Calculated properties

Formula; Space group; System; Functional; Remark; Result
bare m-WO3(001) with adsorbed H2S; -; adsorbed as the whole molecule, 0.92 per square nanometre; ωB97M-V//r2SCAN+rVV10; not checked against measurements; adsorption energy (negative if bound) -0.79 eV
wet-etch step in which aqueous OH⁻ and N(CH3)4⁺ together break the Ge-Si bond of the SiGe model Ge(SiH3)(OH)2-SiH3; -; explicit solvation by 3 extra waters, 1 molar etchant in preassociated form, associative channel; PBE0-D3(BJ)/SMD//B3LYP-D4; this method missed its lab check; G(product complex) − G(separated reactants) at 25 °C -11.6 kJ/mol
(111) CaF2 surface; -; reaction Ca* + 2 F* → Ca vacancy + CaF2(g) at a top Ca atom (originally bonded to 7 F), 1.52 nm² slab cell; r2SCAN+rVV10; not checked against measurements; E_des of the etch product 6.55 eV
P42/nmc tetragonal ZrO2 containing 6.25% gallium and 6.25% tantalum on the metal sites; -; fully relaxed Zr28Ga2Ta2O64 supercell, one special quasi-random structure; r2SCAN+rVV10; -; average volume per cation 33.51 Å^3
a-In–Ga–Zn–O with cation ratio In:Ga:Zn = 3:1:1; -; "O atom (bonded to 3 In and 1 Zn; to 2 In and 1 Zn without the defect; 1.91 Å from the defect) at an O vacancy holding one H (charge -1; as H on metal; the missing O was bonded to 2 In and 1 Zn; nearest metals In at 1.6 Å, In at 2.1 Å, In at 2.2 Å, Zn at 2.6 Å and Zn at 3.1 Å)"; LAK on r2SCAN geometries; "such values missed their lab check; a learned potential made the glass; it may ionize in a larger cell; metals trap two of the electrons, and in HSE06 such forms are almost never as stable as charge +1"; ¹⁷O NMR quadrupolar coupling parameter C_Q 3.50 MHz
4H-SiC; -; iridium incorporated on the silicon sublattice, at the h site of Si, total magnetic moment 0 μ_B for q = +1 and 1 μ_B for q = 0; HISS; such barriers missed their lab check, and real ones can be far lower; "nonradiative electron capture barrier in the Marcus approximation, charge state +1 before capture 1.32 eV; classical hole capture barrier at charge 0 from the configuration coordinate diagram 2.44 eV; Marcus-theory energy barrier to hole capture, initial charge 0 2.07 eV"
dissociation of adsorbed IrH(PF3) into adsorbed Ir(PF3) and H on Ir(111); -; -; rev-vdW-DF2; -; "d(Ir–H) at the transition state for the bond being cleaved 2.89 Å; abs(ν_imag) at the TS, rigid slab 410 cm-1; net Bader charge of the adsorbate at the transition state -0.08 e; zero-point energy correction to the forward activation energy -0.07 eV"
Mo; Im-3m; 1/2[1-11](110) slip, 2% in-plane biaxial compression; PBEsol on r2SCAN geometries; not checked against measurements; γus (normal relaxation only) 1412 mJ/m²
Ru; Fm-3m; tensile axis ∥ [111], all other σij = 0; r²SCAN; past the first instability in r2SCAN; "strain perpendicular to both the pulling direction and [1-10] at 5% axial extension -0.8 %; strain perpendicular to both the pulling direction and [1-10] at 7.5% axial extension -1.1 %; strain perpendicular to both the pulling direction and [1-10] at 10% axial extension -1.4 %; strain perpendicular to both the pulling direction and [1-10] at 12.5% axial extension -1.7 %; strain perpendicular to both the pulling direction and [1-10] at 15% axial extension -2.0 %; strain perpendicular to both the pulling direction and [1-10] at 17.5% axial extension -2.3 %"
Ga2O3 with an amorphous structure; -; "O atom (bonded to 3 Ga; 3.39 Å from the defect) at interstitial H (charge -1; as a hydroxyl; nearest metals Ga at 2.5 Å, Ga at 2.5 Å, Ga at 2.8 Å, Ga at 3.0 Å and Ga at 3.0 Å)"; LAK on r2SCAN geometries; "such values missed their lab check; a learned potential made the glass; metals trap two of the electrons, and in HSE06 such forms are almost never as stable as charge +1; includes a lasting rearrangement of the glass"; ¹⁷O NMR quadrupolar coupling parameter C_Q 3.86 MHz
a-In–Ga–Zn–O with cation ratio In:Ga:Zn = 2:1:2; -; "O atom (bonded to 1 In, 2 Ga and 1 Zn; 3.74 Å from the defect) at an O vacancy (charge +2; the missing O was bonded to 2 In, 1 Ga and 1 Zn; nearest metals Ga at 2.1 Å, Zn at 2.4 Å, In at 2.4 Å, In at 2.6 Å and Ga at 3.2 Å)"; r²SCAN; "not checked against measurements; a learned potential made the glass; without the cell's charged background, about 0.2 eV higher per unit of positive charge; with the core hole its sign may differ"; "initial-state O 1s core-level binding energy shift relative to the O average in the defect-free film 0.57 eV; change in the atom's initial-state O 1s binding energy on introducing the defect 0.38 eV"
monoclinic HfO2; P21/c; nickel incorporated on the hafnium sublattice, Q = -2, S = 1, ~C1; r2SCAN on HSE06 geometries; -; "combined contribution of all hafnium atoms to the net spin magnetisation 0.02 electrons; combined contribution of all nickel atoms to the net spin magnetisation 1.71 electrons; combined contribution of all oxygen atoms to the net spin magnetisation 0.28 electrons"